First-principles data

rev-vdW-DF2 run on atomic Br coadsorbed with a pre-existing C adlayer (9.3 atoms nm⁻²) on Al-terminated Al3Ta(110), slab cell with a surface area of 1.4 nm² (remark: the surface itself rearranges; the layer has a lower arrangement that the search missed; the search may have missed a lower arrangement of the layer; may include a further rebuilding of the surface) finished: adsorption-induced work function change = 0.13 eV, top harmonic vibrational frequency of the adsorbed species = 160 cm-1